Computed values

orthorhombic Cu3VSe2S2 (Cmm2)
functional: DFT-LDA
remark: doubtful: it includes the strain energy of another functional's geometry
energy of formation: -0.6 eV/atom

orthorhombic HfZrSi2 (Pmn2_1)
functional: PET-OMAD-S (machine-learned potential)
energy of formation: -1.0 eV/atom

monoclinic Ta4NbC5 (C2/m)
functional: r²SCAN
remark: doubtful: it includes the strain energy of another functional's geometry
energy of formation: -0.7 eV/atom

rutile-type ZrO2 (P42/mnm)
functional: SCAN
remark: doubtful: it includes the strain energy of another functional's geometry
energy of formation: -3.8 eV/atom
measured: ZrO2 (phase not stated): formation enthalpy -1100.6 kJ/mol (298 K)

monoclinic Ga2Al2AsSb3 (Pm)
functional: r²SCAN
energy of formation: -0.3 eV/atom

hexagonal HfNbN2 (P-6m2)
functional: GGA-PBE
energy of formation: -1.4 eV/atom

tetragonal W2S5O (I4/mmm)
functional: GGA-PBEsol
energy of formation: -0.3 eV/atom

rhombohedral BiSbTe3 (R3m), two-dimensional (2D) nanosheet, 1 monolayer
functional: PBE+D3
energy of formation: -0.1 eV/atom